Calculated properties

compound; space group; system; theory; remark; result
Ag1 Ga12 Y3; P4/mmm, no. 123; neutral Ag antisite on the Y site (Ag_Y) (site 2 of 2), 32 atoms per supercell, pure elements as reference; r²SCAN+SOC; doubtful: it includes the strain energy of another functional's geometry; formation enthalpy 3.17 eV
Fe3Co2Pt4Ni; Pmm2; (110) surface, 4.3 Å film; DFT-HSE06; doubtful: it includes the strain energy of another functional's geometry; surface formation energy 1.72 J/m^2
Ag1 Sn1 Te3 Y1; P21/m, no. 11; (100) slab, 8.5 Å slab; HISS+SOC; -; electron affinity 3.58 eV
Au3 Mg5; I4/mcm, no. 140; (101) slab, 11.9 Å slab; DFT-PBEsol; -; surface formation energy 1.01 J/m^2
D022 TaAl3; -; Ir replacing Ta (Ir_Ta), 1 out of 9; DFT-r2SCAN; -; substitution energy E_sub 0.16 eV
double perovskite Sr2AlTaO6; -; Zn replacing Ta (Zn_Ta), 1 out of 4; DFT (LDA); doubtful: it includes the strain energy of another functional's geometry; substitution energy E_sub 11.59 eV
Ba1 Ca3 La2 Nb2 O12; Pm, no. 6; -; DFT-HSE06; -; "mean interatomic distance between barium and its 5 nearest neighbouring atoms 2.644 Å; mean interatomic distance between calcium and its 5 nearest neighbouring atoms 2.424 Å"
K2 Pd3 Te4; Fmmm, no. 69; (001) slab, 13.5 Å slab; HISS; -; electron affinity 2.97 eV